Relaxed structures from a DFT study of an ordered alloy with W on 1 of 16 Mo sites in Mo (Im-3m); neutral Mo15W cell of symmetry Pm-3m, in tension along [100]

They can include metastable forms, forms that only their symmetry keeps from distorting, and reference structures, such as a clean host or a free molecule. Many lattices were held, and may come from another functional.

The crystal with its guest (Mo15W), relaxed in r2SCAN with the lattice free:
{"group": "Pm-3m", "cell": {"a": 6.304}, "sites": [["Mo", "1b", 0.5, 0.5, 0.5], ["Mo", "3c", 0, 0.5, 0.5], ["Mo", "3d", 0, 0, 0.5], ["Mo", "8g", 0.2502, 0.2502, 0.2502], ["W", "1a", 0, 0, 0]]}

The crystal with its guest (Mo15W), relaxed in r2SCAN with its tensile strain held at 1% and its other strains free:
{"group": "P4/mmm", "cell": {"a": 6.289, "c": 6.367}, "sites": [["Mo", "1b", 0, 0, 0.5], ["Mo", "1c", 0.5, 0.5, 0], ["Mo", "1d", 0.5, 0.5, 0.5], ["Mo", "2e", 0, 0.5, 0.5], ["Mo", "2f", 0, 0.5, 0], ["Mo", "8r", 0.2501, 0.2501, 0.2501], ["W", "1a", 0, 0, 0]]}

The crystal with its guest (Mo15W), relaxed in r2SCAN with its tensile strain held at 2.5% and its other strains free:
{"group": "P4/mmm", "cell": {"a": 6.267, "c": 6.462}, "sites": [["Mo", "1b", 0, 0, 0.5], ["Mo", "1c", 0.5, 0.5, 0], ["Mo", "1d", 0.5, 0.5, 0.5], ["Mo", "2e", 0, 0.5, 0.5], ["Mo", "2f", 0, 0.5, 0], ["Mo", "8r", 0.2501, 0.2501, 0.2501], ["W", "1a", 0, 0, 0]]}

The crystal with its guest (Mo15W), relaxed in r2SCAN with its tensile strain held at 5% and its other strains free:
{"group": "P4/mmm", "cell": {"a": 6.231, "c": 6.619}, "sites": [["Mo", "1b", 0, 0, 0.5], ["Mo", "1c", 0.5, 0.5, 0], ["Mo", "1d", 0.5, 0.5, 0.5], ["Mo", "2e", 0, 0.5, 0.5], ["Mo", "2f", 0, 0.5, 0], ["Mo", "8r", 0.2501, 0.2501, 0.25], ["W", "1a", 0, 0, 0]]}

The crystal with its guest (Mo15W), relaxed in r2SCAN with its tensile strain held at 7.5% and its other strains free:
{"group": "P4/mmm", "cell": {"a": 6.192, "c": 6.777}, "sites": [["Mo", "1b", 0, 0, 0.5], ["Mo", "1c", 0.5, 0.5, 0], ["Mo", "1d", 0.5, 0.5, 0.5], ["Mo", "2e", 0, 0.5, 0.5], ["Mo", "2f", 0, 0.5, 0], ["Mo", "8r", 0.25, 0.25, 0.2498], ["W", "1a", 0, 0, 0]]}

The crystal with its guest (Mo15W), relaxed in r2SCAN with its tensile strain held at 10% and its other strains free:
{"group": "P4/mmm", "cell": {"a": 6.152, "c": 6.935}, "sites": [["Mo", "1b", 0, 0, 0.5], ["Mo", "1c", 0.5, 0.5, 0], ["Mo", "1d", 0.5, 0.5, 0.5], ["Mo", "2e", 0, 0.5, 0.5], ["Mo", "2f", 0, 0.5, 0], ["Mo", "8r", 0.2499, 0.2499, 0.2496], ["W", "1a", 0, 0, 0]]}

The crystal with its guest (Mo15W), relaxed in r2SCAN with its tensile strain held at 15% and its other strains free:
{"group": "P4/mmm", "cell": {"a": 6.044, "c": 7.25}, "sites": [["Mo", "1b", 0, 0, 0.5], ["Mo", "1c", 0.5, 0.5, 0], ["Mo", "1d", 0.5, 0.5, 0.5], ["Mo", "2e", 0, 0.5, 0.5], ["Mo", "2f", 0, 0.5, 0], ["Mo", "8r", 0.2499, 0.2499, 0.2474], ["W", "1a", 0, 0, 0]]}

The crystal with its guest (Mo15W), relaxed in r2SCAN with its tensile strain held at 12.5% and its other strains free:
{"group": "P4/mmm", "cell": {"a": 6.102, "c": 7.092}, "sites": [["Mo", "1b", 0, 0, 0.5], ["Mo", "1c", 0.5, 0.5, 0], ["Mo", "1d", 0.5, 0.5, 0.5], ["Mo", "2e", 0, 0.5, 0.5], ["Mo", "2f", 0, 0.5, 0], ["Mo", "8r", 0.2499, 0.2499, 0.2482], ["W", "1a", 0, 0, 0]]}

The crystal with its guest (Mo15W), relaxed in PBEsol with the lattice free:
{"group": "Pm-3m", "cell": {"a": 6.265}, "sites": [["Mo", "1b", 0.5, 0.5, 0.5], ["Mo", "3c", 0, 0.5, 0.5], ["Mo", "3d", 0, 0, 0.5], ["Mo", "8g", 0.2502, 0.2502, 0.2502], ["W", "1a", 0, 0, 0]]}

The crystal with its guest (Mo15W), relaxed in PBEsol with its tensile strain held at 1% and its other strains free:
{"group": "P4/mmm", "cell": {"a": 6.249, "c": 6.327}, "sites": [["Mo", "1b", 0, 0, 0.5], ["Mo", "1c", 0.5, 0.5, 0], ["Mo", "1d", 0.5, 0.5, 0.5], ["Mo", "2e", 0, 0.5, 0.5], ["Mo", "2f", 0, 0.5, 0], ["Mo", "8r", 0.2502, 0.2502, 0.2502], ["W", "1a", 0, 0, 0]]}

The crystal with its guest (Mo15W), relaxed in PBEsol with its tensile strain held at 2.5% and its other strains free:
{"group": "P4/mmm", "cell": {"a": 6.225, "c": 6.421}, "sites": [["Mo", "1b", 0, 0, 0.5], ["Mo", "1c", 0.5, 0.5, 0], ["Mo", "1d", 0.5, 0.5, 0.5], ["Mo", "2e", 0, 0.5, 0.5], ["Mo", "2f", 0, 0.5, 0], ["Mo", "8r", 0.2502, 0.2502, 0.2502], ["W", "1a", 0, 0, 0]]}

The crystal with its guest (Mo15W), relaxed in PBEsol with its tensile strain held at 5% and its other strains free:
{"group": "P4/mmm", "cell": {"a": 6.186, "c": 6.578}, "sites": [["Mo", "1b", 0, 0, 0.5], ["Mo", "1c", 0.5, 0.5, 0], ["Mo", "1d", 0.5, 0.5, 0.5], ["Mo", "2e", 0, 0.5, 0.5], ["Mo", "2f", 0, 0.5, 0], ["Mo", "8r", 0.2501, 0.2501, 0.2501], ["W", "1a", 0, 0, 0]]}

The crystal with its guest (Mo15W), relaxed in PBEsol with its tensile strain held at 7.5% and its other strains free:
{"group": "P4/mmm", "cell": {"a": 6.147, "c": 6.734}, "sites": [["Mo", "1b", 0, 0, 0.5], ["Mo", "1c", 0.5, 0.5, 0], ["Mo", "1d", 0.5, 0.5, 0.5], ["Mo", "2e", 0, 0.5, 0.5], ["Mo", "2f", 0, 0.5, 0], ["Mo", "8r", 0.25, 0.25, 0.2499], ["W", "1a", 0, 0, 0]]}

The crystal with its guest (Mo15W), relaxed in PBEsol with its tensile strain held at 10% and its other strains free:
{"group": "P4/mmm", "cell": {"a": 6.102, "c": 6.891}, "sites": [["Mo", "1b", 0, 0, 0.5], ["Mo", "1c", 0.5, 0.5, 0], ["Mo", "1d", 0.5, 0.5, 0.5], ["Mo", "2e", 0, 0.5, 0.5], ["Mo", "2f", 0, 0.5, 0], ["Mo", "8r", 0.25, 0.25, 0.2496], ["W", "1a", 0, 0, 0]]}

The crystal with its guest (Mo15W), relaxed in PBEsol with its tensile strain held at 11.25% and its other strains free:
{"group": "P4/mmm", "cell": {"a": 6.077, "c": 6.969}, "sites": [["Mo", "1b", 0, 0, 0.5], ["Mo", "1c", 0.5, 0.5, 0], ["Mo", "1d", 0.5, 0.5, 0.5], ["Mo", "2e", 0, 0.5, 0.5], ["Mo", "2f", 0, 0.5, 0], ["Mo", "8r", 0.25, 0.25, 0.2493], ["W", "1a", 0, 0, 0]]}

The crystal with its guest (Mo15W), relaxed in PBEsol with its tensile strain held at 15% and its other strains free:
{"group": "P4/mmm", "cell": {"a": 5.985, "c": 7.204}, "sites": [["Mo", "1b", 0, 0, 0.5], ["Mo", "1c", 0.5, 0.5, 0], ["Mo", "1d", 0.5, 0.5, 0.5], ["Mo", "2e", 0, 0.5, 0.5], ["Mo", "2f", 0, 0.5, 0], ["Mo", "8r", 0.25, 0.25, 0.2483], ["W", "1a", 0, 0, 0]]}

The crystal with its guest (Mo15W), relaxed in PBEsol with its tensile strain held at 13.75% and its other strains free:
{"group": "P4/mmm", "cell": {"a": 6.019, "c": 7.126}, "sites": [["Mo", "1b", 0, 0, 0.5], ["Mo", "1c", 0.5, 0.5, 0], ["Mo", "1d", 0.5, 0.5, 0.5], ["Mo", "2e", 0, 0.5, 0.5], ["Mo", "2f", 0, 0.5, 0], ["Mo", "8r", 0.25, 0.25, 0.2486], ["W", "1a", 0, 0, 0]]}

The crystal with its guest (Mo15W), relaxed in PBEsol with its tensile strain held at 12.5% and its other strains free:
{"group": "P4/mmm", "cell": {"a": 6.051, "c": 7.048}, "sites": [["Mo", "1b", 0, 0, 0.5], ["Mo", "1c", 0.5, 0.5, 0], ["Mo", "1d", 0.5, 0.5, 0.5], ["Mo", "2e", 0, 0.5, 0.5], ["Mo", "2f", 0, 0.5, 0], ["Mo", "8r", 0.25, 0.25, 0.2488], ["W", "1a", 0, 0, 0]]}

The crystal with its guest (Mo15W), relaxed in RPBE with the lattice free:
{"group": "Pm-3m", "cell": {"a": 6.354}, "sites": [["Mo", "1b", 0.5, 0.5, 0.5], ["Mo", "3c", 0, 0.5, 0.5], ["Mo", "3d", 0, 0, 0.5], ["Mo", "8g", 0.2502, 0.2502, 0.2502], ["W", "1a", 0, 0, 0]]}

The crystal with its guest (Mo15W), relaxed in RPBE with its tensile strain held at 1% and its other strains free:
{"group": "P4/mmm", "cell": {"a": 6.338, "c": 6.417}, "sites": [["Mo", "1b", 0, 0, 0.5], ["Mo", "1c", 0.5, 0.5, 0], ["Mo", "1d", 0.5, 0.5, 0.5], ["Mo", "2e", 0, 0.5, 0.5], ["Mo", "2f", 0, 0.5, 0], ["Mo", "8r", 0.2502, 0.2502, 0.2502], ["W", "1a", 0, 0, 0]]}

The crystal with its guest (Mo15W), relaxed in RPBE with its tensile strain held at 2.5% and its other strains free:
{"group": "P4/mmm", "cell": {"a": 6.315, "c": 6.512}, "sites": [["Mo", "1b", 0, 0, 0.5], ["Mo", "1c", 0.5, 0.5, 0], ["Mo", "1d", 0.5, 0.5, 0.5], ["Mo", "2e", 0, 0.5, 0.5], ["Mo", "2f", 0, 0.5, 0], ["Mo", "8r", 0.2501, 0.2501, 0.2501], ["W", "1a", 0, 0, 0]]}

The crystal with its guest (Mo15W), relaxed in RPBE with its tensile strain held at 5% and its other strains free:
{"group": "P4/mmm", "cell": {"a": 6.277, "c": 6.671}, "sites": [["Mo", "1b", 0, 0, 0.5], ["Mo", "1c", 0.5, 0.5, 0], ["Mo", "1d", 0.5, 0.5, 0.5], ["Mo", "2e", 0, 0.5, 0.5], ["Mo", "2f", 0, 0.5, 0], ["Mo", "8r", 0.2501, 0.2501, 0.2501], ["W", "1a", 0, 0, 0]]}

The crystal with its guest (Mo15W), relaxed in RPBE with its tensile strain held at 7.5% and its other strains free:
{"group": "P4/mmm", "cell": {"a": 6.238, "c": 6.83}, "sites": [["Mo", "1b", 0, 0, 0.5], ["Mo", "1c", 0.5, 0.5, 0], ["Mo", "1d", 0.5, 0.5, 0.5], ["Mo", "2e", 0, 0.5, 0.5], ["Mo", "2f", 0, 0.5, 0], ["Mo", "8r", 0.25, 0.25, 0.2499], ["W", "1a", 0, 0, 0]]}

The crystal with its guest (Mo15W), relaxed in RPBE with its tensile strain held at 10% and its other strains free:
{"group": "P4/mmm", "cell": {"a": 6.195, "c": 6.989}, "sites": [["Mo", "1b", 0, 0, 0.5], ["Mo", "1c", 0.5, 0.5, 0], ["Mo", "1d", 0.5, 0.5, 0.5], ["Mo", "2e", 0, 0.5, 0.5], ["Mo", "2f", 0, 0.5, 0], ["Mo", "8r", 0.2499, 0.2499, 0.2495], ["W", "1a", 0, 0, 0]]}

The crystal with its guest (Mo15W), relaxed in RPBE with its tensile strain held at 11.25% and its other strains free:
{"group": "P4/mmm", "cell": {"a": 6.169, "c": 7.068}, "sites": [["Mo", "1b", 0, 0, 0.5], ["Mo", "1c", 0.5, 0.5, 0], ["Mo", "1d", 0.5, 0.5, 0.5], ["Mo", "2e", 0, 0.5, 0.5], ["Mo", "2f", 0, 0.5, 0], ["Mo", "8r", 0.2499, 0.2499, 0.249], ["W", "1a", 0, 0, 0]]}

The crystal with its guest (Mo15W), relaxed in RPBE with its tensile strain held at 15% and its other strains free:
{"group": "P4/mmm", "cell": {"a": 6.08, "c": 7.307}, "sites": [["Mo", "1b", 0, 0, 0.5], ["Mo", "1c", 0.5, 0.5, 0], ["Mo", "1d", 0.5, 0.5, 0.5], ["Mo", "2e", 0, 0.5, 0.5], ["Mo", "2f", 0, 0.5, 0], ["Mo", "8r", 0.2499, 0.2499, 0.2474], ["W", "1a", 0, 0, 0]]}

The crystal with its guest (Mo15W), relaxed in RPBE with its tensile strain held at 13.75% and its other strains free:
{"group": "P4/mmm", "cell": {"a": 6.112, "c": 7.227}, "sites": [["Mo", "1b", 0, 0, 0.5], ["Mo", "1c", 0.5, 0.5, 0], ["Mo", "1d", 0.5, 0.5, 0.5], ["Mo", "2e", 0, 0.5, 0.5], ["Mo", "2f", 0, 0.5, 0], ["Mo", "8r", 0.2499, 0.2499, 0.248], ["W", "1a", 0, 0, 0]]}

The crystal with its guest (Mo15W), relaxed in RPBE with its tensile strain held at 12.5% and its other strains free:
{"group": "P4/mmm", "cell": {"a": 6.143, "c": 7.148}, "sites": [["Mo", "1b", 0, 0, 0.5], ["Mo", "1c", 0.5, 0.5, 0], ["Mo", "1d", 0.5, 0.5, 0.5], ["Mo", "2e", 0, 0.5, 0.5], ["Mo", "2f", 0, 0.5, 0], ["Mo", "8r", 0.25, 0.25, 0.248], ["W", "1a", 0, 0, 0]]}
